Calculated properties

[MACE-MPA-0 (machine-learned potential)] rhombohedral LiRuS3 (R-3): volume = 17.4 Å³/atom
[r2SCAN meta-GGA] hexagonal PtNi7 (P-6m2): volume = 11.3 Å³/atom
[r2SCAN meta-GGA] rhombohedral Mg2GaAl3O8 (R3m), (10-10) biaxial strain, ε = +1.2%: volume = 9.7 Å³/atom
[DFT-LDA] B2 WMo (Pm-3m), -1% biaxial strain in the (001) plane: volume = 15.0 Å³/atom